When SnSi4CGe4 [R3m] is calculated with r²SCAN, the N(E) within ~0.2 eV of EF is 0.093 states/eV per atom. When NbAs₂ [I4/mmm] is calculated with vdW-DF, the ΔHf is -0.15 eV per atom. When GaTlSe₂ [I222] (under uniaxial strain of +3% in the [010] direction) is calculated with TASK, the theoretical band gap Eg is 1.04 eV. Measurements on unstrained GaTlSe2 (C2/c) find a band gap of 1.93 eV. We ran r²SCAN on GaAl [P4/mmm] (under 8 GPa pressure) and found that its lowest zone-center optical phonon frequency (negative if imaginary) is 160.4 cm-1. We ran AM05 on InN [F4̄3m] and found that its ΔHf is -0.07 eV per atom. In experiments on InN (P63mc), the formation enthalpy is -4.8 kcal/mol, or -0.104 eV/atom (298 K). We ran PBEsol on Ta [Fm3̄m] (remark: doubtful: the cell is unstable against strain in DFT) and found that its c11 is 107.8 GPa, its c12 is 246.5 GPa and its c44 is 54.28 GPa. When LaYO3 [P-3m1] (+0.5% biaxial strain in the (10-10) plane) is calculated with HSE06@PBE, the theoretical Eg^dir is 5.749 eV. When TiHfO₄ [Cm] (+3% (010) biaxial strain) is calculated with PBE (remark: doubtful), the electron effective mass m* is 3.58 m₀.